Calculated properties

Compound & Case & Theory & Remark & s-orbital spin population in the atom's PAW sphere [electrons] & p-electron spin moment of the atom within its PAW sphere [electrons] & d component of the site-projected spin magnetisation (PAW sphere) [electrons] \\
\hline
amorphous InGaZnO4 of low density (5.53 g/cm³) & Zn atom (neighbours O at 1.84 and 1.86 Å; nearest metal Ga at 2.56 Å; 1.8 Å from the defect) at an O vacancy (charge +1; the missing O was bonded to 2 Ga and 2 Zn; nearest metals Zn at 1.8 Å, Ga at 2.1 Å, Ga at 2.4 Å, Zn at 2.6 Å and Ga at 3.1 Å) & HSE06 on r²SCAN geometries & a learned potential made the glass; this form is never the stable one in HSE06 & 0.044 & 0.064 & 0.029 \\